{"formula": "reaction CH* → C* + H* on Ni-terminated δ-Ni2Si(100) (axes b < a < c) precovered with 13.4 Si per nm²", "case": "simulation cell of 1.05 nm² in the surface plane", "xc": "harmonic transition-state theory on rev-vdW-DF2", "remark": "this method missed its lab check on clean surfaces' barriers", "log10 k_fwd (s⁻¹) at 200 °C": -5.8, "log10 k_fwd (s⁻¹) at 300 °C": -2.4, "log10 k_fwd (s⁻¹) at 400 °C": -0.1}
{"formula": "splitting of surface-bound RhCl₂ into surface-bound RhCl and Cl on the Al/Rh-terminated (110) face of RhAl already carrying 4.9 adsorbed iodine atoms per square nanometer", "case": "simulation cell of 1.01 nm² in the surface plane", "xc": "harmonic transition-state theory on optB88-vdW//rev-vdW-DF2", "remark": "the same calculation in rev-vdW-DF2 missed its lab check on clean surfaces' barriers; the saddle has no imaginary mode on a rigid slab", "log10 k_fwd (s⁻¹) at 200 °C": 10.2, "log10 k_fwd (s⁻¹) at 300 °C": 10.6, "log10 k_fwd (s⁻¹) at 400 °C": 11.0, "300 °C reverse rate constant per site at unit coverages, log10(k/s⁻¹)": 6.0}
{"formula": "reaction Ir(EtCp)(chd)* → Ir(EtCp)* + chd* on Ir(111) precovered with 7.4 O per nm²", "case": "1.61 nm² cell, chd: 1,3-cyclohexadiene", "xc": "harmonic transition-state theory on rev-vdW-DF2", "remark": "this method missed its lab check on clean surfaces' barriers; includes a transfer of charge that depends on the cell, and is probably overstated; an adsorbed state may be short-lived; DFT didn't follow the whole path; may be too fast, as any rise to the separated fragments isn't counted", "log10 k_fwd (s⁻¹) at 200 °C": -0.9, "log10 k_fwd (s⁻¹) at 300 °C": 1.4, "log10 k_fwd (s⁻¹) at 400 °C": 3.0}
{"formula": "the reaction C2H2* → 2 CH* on Al-terminated D023-ZrAl3(110)", "xc": "harmonic transition-state theory on optB88-vdW//rev-vdW-DF2", "remark": "the same calculation in rev-vdW-DF2 missed its lab check on barriers", "log10 k_fwd (s⁻¹) at 200 °C": 3.0, "log10 k_fwd (s⁻¹) at 300 °C": 4.8, "log10 k_fwd (s⁻¹) at 400 °C": 6.1, "300 °C reverse rate constant per site at unit coverages, log10(k/s⁻¹)": 3.3, "log10 of the reactive sticking probability at 300 °C": 0.0}
{"formula": "surface reaction Al(CH₃)₂Cl(ads) → Al(CH₃)₂(ads) + Cl(ads) on Al/Ir-terminated IrAl(110) with 15.6 Ir adatoms per nm²", "case": "simulation cell of 1.02 nm² in the surface plane", "xc": "harmonic transition-state theory on rev-vdW-DF2", "remark": "this method missed its lab check on clean surfaces' barriers; a bond is so stretched that an adsorbate may be little more than its pieces; an adsorbed state may be short-lived; it may split as it lands; the barrier may be far too high, as the path may not begin at the reactant's lowest pose; may be too fast, as any rise to the separated fragments isn't counted", "log10 k_fwd (s⁻¹) at 200 °C": 8.2, "log10 k_fwd (s⁻¹) at 300 °C": 9.0, "log10 k_fwd (s⁻¹) at 400 °C": 9.6}
{"formula": "SiHCl₃* → SiCl₃* + H* step on CoSi₂(111) with Si termination and 3.4 EtCp per nm² preadsorbed", "case": "simulation cell of 1.49 nm² in the surface plane", "xc": "harmonic transition-state theory on rev-vdW-DF2", "remark": "this method missed its lab check on clean surfaces' barriers; the layer has a lower arrangement that the search missed; the barrier may be too high, as the path starts above the reactants' lowest state; the layer rearranges into a higher form than its reference, and a lower one may exist; the barrier may be too low, as DFT didn't follow the whole path; may be too fast, as any rise to the separated fragments isn't counted", "log10 k_fwd (s⁻¹) at 200 °C": -10.7, "log10 k_fwd (s⁻¹) at 300 °C": -6.7, "log10 k_fwd (s⁻¹) at 400 °C": -3.8, "log10 of the reactive sticking coefficient at 300 °C, neglecting site blocking by the layer": -19.4}
{"formula": "the reaction Ru(CH2CHCHCH2)(PhEt)* → Ru(PhEt)* + CH2CHCHCH2* on Ru(0001) precovered with 5.0 O per nm²", "case": "1.59 nm² cell, PhEt: ethylbenzene", "xc": "harmonic transition-state theory on r2SCAN+rVV10//rev-vdW-DF2", "remark": "the same calculation in rev-vdW-DF2 missed its lab check on clean surfaces' barriers; a pose with a barely broken bond is lower; an adsorbed state may be short-lived; the barrier may be far too high, as the path may not begin at the reactant's lowest pose; DFT didn't follow the whole path; may be too fast, as any rise to the separated fragments isn't counted", "log10 k_fwd (s⁻¹) at 200 °C": 0.3, "log10 k_fwd (s⁻¹) at 300 °C": 2.8, "log10 k_fwd (s⁻¹) at 400 °C": 4.5}
{"formula": "elementary step CHCC* → CCC* + H* on the Al/Cu-terminated η2-CuAl(001) surface, with cell axes ordered b < c < a", "xc": "harmonic transition-state theory on rev-vdW-DF2", "remark": "this method missed its lab check on barriers", "log10 k_fwd (s⁻¹) at 200 °C": -8.5, "log10 k_fwd (s⁻¹) at 300 °C": -4.7, "log10 k_fwd (s⁻¹) at 400 °C": -2.0, "300 °C reverse rate constant per site at unit coverages, log10(k/s⁻¹)": 6.3}